Q: What does GGA-PBEsol give for Y₃Hg₂Ga (P4/mmm, #123)?
A: The elastic modulus C33 is 96.09 GPa, the elastic modulus C44 is 46.28 GPa, the Hill-averaged Poisson ratio is 0.317, the longitudinal sound velocity v_l (polycrystalline) is 3.643 km/s, the polycrystalline transverse sound velocity is 1.886 km/s and the elastic Debye temperature θ_D is 218.6 K.

Task: estimate the HISS result for Fe2Si (P-3m1) (+1% biaxial strain in the (0001) plane, other dimensions held) (remark: doubtful).
Answer: strain energy per atom 3.004 meV atom⁻¹ and mean in-plane normal stress in the tension-positive convention 3.885 GPa

Task: estimate the r2SCAN meta-GGA result for Cu₂BeSiS₃Se (Cm, #8).
Answer: E_form -0.7 eV per atom

Q: What does HSE06 hybrid DFT give for MnPd2Pb (Fm-3m) (on the lattice of MnPd2Sn)?
A: The lowest zone-centre optic mode frequency (negative when imaginary) is 107.0 cm^-1.